First-principles data

gaseous Hf(CH2Ph)Cl3, name: (benzyl)trichlorohafnium; ωB97X-D3(BJ); largest ∠Cl–Hf–Cl: 111 deg